Computed values

We ran r²SCAN on InGa$_2$Ge$_3$ [No. 38] and found that its mean atomic volume is 21.9 Å³/atom.